DFT results

When FeCoPt2 (Cmmm) (shear strain of +1.5% between the [001] and [010] directions) is calculated with PBEsol, the DOS within ~0.4 eV of EF is 0.989 states/eV per atom, the spin polarization P close to the Fermi level is -47.05 %, the largest local spin magnetic moment μ_spin is 2.958 μB, the strain energy is 1.278 meV atom⁻¹ and the stress in shear is 2.076 GPa.

When BaSnHf2O6 (Pmm2) ((001) biaxial strain, ε∥ = +1.6%, ε⊥ = 0) is calculated with GLLB-SC, the effective mass of electrons is 0.87 mₑ.